With DFT-r2SCAN, we obtain for orthorhombic HfW2TiO8 (space group #44) a DOS near EF (about ±0.4 eV) of 0.381 states/eV per atom. With DFT-r2SCAN, we obtain for monoclinic Pb4SnSe2Te3 (space group #12) (remark: doubtful) a directional harmonic mean hole mass ⟨1/mh*⟩⁻¹ of 0.110 m_e. With MACE-MPA-0 (machine-learned potential), we obtain for tetragonal Cs2N3Br (space group #127) a min. optical phonon freq. at Γ (imag. as negative) of -35.94 cm⁻¹. With DFT-r2SCAN, we obtain for Ni5Cu6 (space group C2/m) a calculated Eg of 0.00 eV. With TM, we obtain for Al_Sn in tetragonal SnSi2As4 (space group #111) (1 of 4 replaced) (remark: doubtful: it includes the strain energy of another functional's geometry) a substitution energy of -0.11 eV. With DFT-PBEsol, we obtain for a (100) film of MnGe4Se5 (about 9 Å thick, with Sn for the outermost Ge) an ionization potential (IP) of 3.83 eV. With DFT-r2SCAN, we obtain for chalcopyrite MgGeSb2 a ΔHf of -0.13 eV/atom. With DFT-PBEsol, we obtain for a neutral Ru vacancy in Sc3RuAg2 (space group P4/mmm) (24-atom cell, from the pure elements) an energy of formation of 2.01 eV.